- trigonal Ti$_3$Ta$_3$Al$_2$C$_4$ (titanium tantalum aluminum carbide) (P$\bar{3}$m1, trigonal), zirconium atom occupying a tantalum lattice site (6-fold site), substituted fraction x = 1/12: DFT-r2SCAN substitution energy E$_{sub}$ 0.03 eV